First-principles data

clean TiN(100) surface, MoCl5 adsorbed on a full inhibitor layer of hexafluoroacetylacetone (enol) (bound by Hhfac → C5HO2F6* + ½ H2; 2.8 per nm²), less one molecule per cell,, 1.78 nm² supercell
functional: r2SCAN+rVV10
remark: not checked against measurements; its electronic state is in doubt
molecular adsorption energy (negative if bound): -4.69 eV

single O₂ molecule on suspended single-layer h-BN containing a one-ring, six-atom vacancy with 6 singly H-terminated edge atoms
functional: HSE06-D3(BJ) on r2SCAN+rVV10 geometries
remark: r2SCAN+rVV10 missed its lab check on the few such cases measured; the molecule can also react with the sheet
physical adsorption energy (negative = energetically favorable): -0.071 eV